| Compound | Symmetry | Theory | Elastic shear modulus [GPa] | Young's modulus E [GPa] |
|---|---|---|---|---|
| ThLi₂N₂ | No. 164 | r2SCAN+D4 | 66 | 167 |